* hexagonal Ti2GaC (0001) on top of tetragonal AlGaAs2 (112) [zincblende (110)]: r²SCAN+rVV10 (remark: this method failed a lab check: work of separation) W_sep 3.05 J/m²
* tetragonal silver gallium sulfide (103) on top of tetragonal copper indium sulfide (103), lattice match 2: r²SCAN+rVV10 W_sep 1.64 J/m², minimum atom–atom separation across the interface 2.29 Å, potential step due to the interface dipole 0.63 eV
* Pm-3m PdCu3(100) on Ia-3 Pr2O3(100): r²SCAN+rVV10 (remark: this method failed a lab check: work of separation) W_sep 1.10 J/m²
* CuAu (101) deposited on magnesium oxide (001): r²SCAN+rVV10 (remark: this method failed a lab check: a work of adhesion's change between two substrates) W_sep 0.71 J/m², interfacial work of adhesion (bounded above by 2γ of the metal) 0.71 J/m², equilibrium contact angle 119 degrees
* monoclinic magnesium tungstate (010) on top of orthorhombic Ge2ON2 (010): r²SCAN+rVV10 W_sep 1.68 J/m², closest atomic contact across the interface 1.90 Å, interfacial dipole shift -1.88 eV
* two-layer Nb2AgTe4 slab: r²SCAN+rVV10 (remark: this method failed a lab check: work of separation) work of separation W_sep 0.459 J/m²
* hexagonal tantalum disilicide (10-10) on top of hexagonal beryllium oxide (11-20): r²SCAN+rVV10 (remark: this method failed a lab check: work of separation) W_sep 0.93 J/m²
* cubic hafnium nitride (100) on top of cubic SrMg (100): r²SCAN+rVV10 W_sep 1.53 J/m², closest atomic contact across the interface 2.24 Å, junction contact potential -1.26 eV
* Pnma YCuS2(100) on I-42d CuPN2(110): r²SCAN+rVV10 W_sep 1.47 J/m², closest atomic contact across the interface 2.12 Å, interfacial dipole shift 0.29 eV
* hexagonal indium nitride (11-20) on top of tetragonal silver aluminum sulfide (101): r²SCAN+rVV10 W_sep 1.27 J/m², closest atomic contact across the interface 1.85 Å, interfacial dipole shift -0.79 eV
* orthorhombic silver metagermanate (011) on top of tetragonal magnesium fluoride (100): r²SCAN+rVV10 W_sep 0.79 J/m², closest atomic contact across the interface 2.12 Å, interfacial dipole shift -2.09 eV
* P63/mmc Re(10-11) on Pnma Ru2Si(001): r²SCAN+rVV10 W_sep 5.67 J/m², closest atomic contact across the interface 2.42 Å, junction contact potential 0.42 eV